{"formula": "BeNa2GeCl6", "sg": "No. 146", "xc": "r²SCAN+rVV10", "electric field gradient Vzz at Be [×10²¹ V/m²]": 0.97, "electric field gradient asymmetry η at the beryllium nucleus": 0.00, "magnitude of e²qQ/h at the Be site [MHz]": 1.24, "highest nuclear quadrupole resonance frequency of beryllium [MHz]": 0.621, "electric field gradient Vzz at Ge [×10²¹ V/m²]": -7.18, "electric field gradient asymmetry η at the germanium nucleus": 0.00}
{"formula": "KCdZn2B2O6F", "sg": "No. 163", "xc": "r2SCAN", "electric field gradient Vzz at K [×10²¹ V/m²]": -1.69, "electric field gradient asymmetry η at the potassium nucleus": 0.00, "magnitude of e²qQ/h at the K site [MHz]": 2.47, "highest nuclear quadrupole resonance frequency of potassium [MHz]": 1.23, "electric field gradient Vzz at Cd [×10²¹ V/m²]": -4.68, "electric field gradient asymmetry η at the cadmium nucleus": 0.00}
{"formula": "AuAgO2", "sg": "No. 53", "xc": "r2SCAN", "electric field gradient Vzz at Ag [×10²¹ V/m²]": 18.8, "electric field gradient asymmetry η at the silver nucleus": 0.46, "electric field gradient Vzz at O [×10²¹ V/m²]": -13.5, "electric field gradient asymmetry η at the oxygen nucleus": 0.43, "magnitude of e²qQ/h at the O site [MHz]": 8.38, "highest nuclear quadrupole resonance frequency of oxygen [MHz]": 2.43}
{"formula": "Rb5Te2Cl2", "sg": "No. 64", "xc": "r²SCAN+rVV10", "electric field gradient Vzz at Te [×10²¹ V/m²]": 39.9, "electric field gradient asymmetry η at the tellurium nucleus": 0.17, "electric field gradient Vzz at Cl [×10²¹ V/m²]": -0.95, "electric field gradient asymmetry η at the chlorine nucleus": 0.45, "magnitude of e²qQ/h at the Cl site [MHz]": 1.87, "highest nuclear quadrupole resonance frequency of chlorine [MHz]": 0.965}
{"formula": "Fe2La2B2C", "sg": "No. 12", "xc": "r2SCAN", "electric field gradient Vzz at B [×10²¹ V/m²]": 1.02, "electric field gradient asymmetry η at the boron nucleus": 0.81, "magnitude of e²qQ/h at the B site [MHz]": 1.00, "highest nuclear quadrupole resonance frequency of boron [MHz]": 0.555, "electric field gradient Vzz at C [×10²¹ V/m²]": -2.05, "electric field gradient asymmetry η at the carbon nucleus": 0.15}
{"formula": "C16H12K2O6", "sg": "No. 14", "xc": "r²SCAN+rVV10", "electric field gradient Vzz at K [×10²¹ V/m²]": 2.25, "electric field gradient asymmetry η at the potassium nucleus": 0.34, "magnitude of e²qQ/h at the K site [MHz]": 3.29, "highest nuclear quadrupole resonance frequency of potassium [MHz]": 1.67}
{"formula": "Sc2Ir2Zn", "sg": "Immm", "xc": "r2SCAN", "electric field gradient Vzz at Sc [×10²¹ V/m²]": -3.73, "electric field gradient asymmetry η at the scandium nucleus": 0.08, "magnitude of e²qQ/h at the Sc site [MHz]": 19.8, "highest nuclear quadrupole resonance frequency of scandium [MHz]": 4.25, "electric field gradient Vzz at Zn [×10²¹ V/m²]": 11.7, "electric field gradient asymmetry η at the zinc nucleus": 0.54}
{"formula": "IrAgF5", "sg": "No. 15", "xc": "r2SCAN", "electric field gradient Vzz at Ag [×10²¹ V/m²]": -4.51, "electric field gradient asymmetry η at the silver nucleus": 0.40}
{"formula": "HfInRbF6", "sg": "No. 163", "xc": "r2SCAN", "electric field gradient Vzz at F [×10²¹ V/m²]": 3.11, "electric field gradient asymmetry η at the fluorine nucleus": 0.60}
{"formula": "Ga3Ti4Zr2C3", "sg": "No. 15", "xc": "r2SCAN", "electric field gradient Vzz at Zr [×10²¹ V/m²]": 4.36, "electric field gradient asymmetry η at the zirconium nucleus": 0.08, "magnitude of e²qQ/h at the Zr site [MHz]": 18.6, "highest nuclear quadrupole resonance frequency of zirconium [MHz]": 5.56}
{"formula": "PtPd5Fe2", "sg": "No. 55", "xc": "r2SCAN", "electric field gradient Vzz at Fe [×10²¹ V/m²]": 0.83, "electric field gradient asymmetry η at the iron nucleus": 0.20}
{"formula": "K3Ag3CdBr8", "sg": "R-3m", "xc": "r²SCAN+rVV10", "electric field gradient Vzz at K [×10²¹ V/m²]": -1.34, "electric field gradient asymmetry η at the potassium nucleus": 0.23, "magnitude of e²qQ/h at the K site [MHz]": 1.95, "highest nuclear quadrupole resonance frequency of potassium [MHz]": 0.986, "electric field gradient Vzz at Ag [×10²¹ V/m²]": 1.43, "electric field gradient asymmetry η at the silver nucleus": 0.00}
{"formula": "Sn2PaRb3Te6", "sg": "No. 12", "xc": "r²SCAN+rVV10", "electric field gradient Vzz at Pa [×10²¹ V/m²]": 11.7, "electric field gradient asymmetry η at the protactinium nucleus": 0.10, "electric field gradient Vzz at Sn [×10²¹ V/m²]": -1.96, "electric field gradient asymmetry η at the tin nucleus": 0.12}
{"formula": "AgBa2TeO6", "sg": "No. 87", "xc": "r2SCAN", "electric field gradient Vzz at Ag [×10²¹ V/m²]": -8.16, "electric field gradient asymmetry η at the silver nucleus": 0.02, "electric field gradient Vzz at Ba [×10²¹ V/m²]": -5.89, "electric field gradient asymmetry η at the barium nucleus": 0.02, "magnitude of e²qQ/h at the Ba site [MHz]": 33.6, "highest nuclear quadrupole resonance frequency of barium [MHz]": 16.8}
{"formula": "ZnKRb2Br5", "sg": "No. 140", "xc": "r²SCAN+rVV10", "electric field gradient Vzz at Rb [×10²¹ V/m²]": -3.91, "electric field gradient asymmetry η at the rubidium nucleus": 0.17, "magnitude of e²qQ/h at the Rb site [MHz]": 12.6, "highest nuclear quadrupole resonance frequency of rubidium [MHz]": 6.35, "electric field gradient Vzz at K [×10²¹ V/m²]": -0.55, "electric field gradient asymmetry η at the potassium nucleus": 0.00}
{"formula": "Fe4NbP2", "sg": "No. 136", "xc": "r2SCAN", "electric field gradient Vzz at P [×10²¹ V/m²]": 1.76, "electric field gradient asymmetry η at the phosphorus nucleus": 0.19}
{"formula": "LiFeInF6", "sg": "P42nm", "xc": "r²SCAN+U", "electric field gradient Vzz at In [×10²¹ V/m²]": 5.72, "electric field gradient asymmetry η at the indium nucleus": 0.08, "magnitude of e²qQ/h at the In site [MHz]": 107, "highest nuclear quadrupole resonance frequency of indium [MHz]": 17.8}
{"formula": "Zn4Ag3Cu2", "sg": "No. 12", "xc": "r2SCAN", "electric field gradient Vzz at Cu [×10²¹ V/m²]": 2.14, "electric field gradient asymmetry η at the copper nucleus": 0.14, "magnitude of e²qQ/h at the Cu site [MHz]": 11.4, "highest nuclear quadrupole resonance frequency of copper [MHz]": 5.72}
{"formula": "CaAuIn", "sg": "P63/mmc", "xc": "r2SCAN", "electric field gradient Vzz at Ca [×10²¹ V/m²]": 0.03, "electric field gradient Vzz at In [×10²¹ V/m²]": 27.3, "electric field gradient asymmetry η at the indium nucleus": 0.00, "magnitude of e²qQ/h at the In site [MHz]": 510, "highest nuclear quadrupole resonance frequency of indium [MHz]": 85.0}
{"formula": "CuY2Si2", "sg": "No. 12", "xc": "r2SCAN", "electric field gradient Vzz at Cu [×10²¹ V/m²]": 1.39, "electric field gradient asymmetry η at the copper nucleus": 0.23, "magnitude of e²qQ/h at the Cu site [MHz]": 7.40, "highest nuclear quadrupole resonance frequency of copper [MHz]": 3.73}
{"formula": "Hg2SbBr", "sg": "No. 51", "xc": "r²SCAN+rVV10", "electric field gradient Vzz at Sb [×10²¹ V/m²]": 8.23, "electric field gradient asymmetry η at the antimony nucleus": 0.65, "magnitude of e²qQ/h at the Sb site [MHz]": 108, "highest nuclear quadrupole resonance frequency of antimony [MHz]": 30.3, "electric field gradient Vzz at Br [×10²¹ V/m²]": 17.8, "electric field gradient asymmetry η at the bromine nucleus": 0.02}
{"formula": "Bi2MgSe4", "sg": "R-3m", "xc": "r²SCAN+rVV10", "electric field gradient Vzz at Mg [×10²¹ V/m²]": 0.23, "electric field gradient asymmetry η at the magnesium nucleus": 0.00, "magnitude of e²qQ/h at the Mg site [MHz]": 1.13, "highest nuclear quadrupole resonance frequency of magnesium [MHz]": 0.339, "electric field gradient Vzz at Bi [×10²¹ V/m²]": 1.29, "electric field gradient asymmetry η at the bismuth nucleus": 0.00}
{"formula": "ZrRh3Ba4O12", "sg": "No. 166", "xc": "r2SCAN", "electric field gradient Vzz at Zr [×10²¹ V/m²]": 1.70, "electric field gradient asymmetry η at the zirconium nucleus": 0.00, "magnitude of e²qQ/h at the Zr site [MHz]": 7.25, "highest nuclear quadrupole resonance frequency of zirconium [MHz]": 2.18}
{"formula": "CuPd4Fe", "sg": "No. 65", "xc": "r2SCAN", "electric field gradient Vzz at Fe [×10²¹ V/m²]": -2.13, "electric field gradient asymmetry η at the iron nucleus": 0.67, "electric field gradient Vzz at Cu [×10²¹ V/m²]": -2.08, "electric field gradient asymmetry η at the copper nucleus": 0.27, "magnitude of e²qQ/h at the Cu site [MHz]": 11.1, "highest nuclear quadrupole resonance frequency of copper [MHz]": 5.60}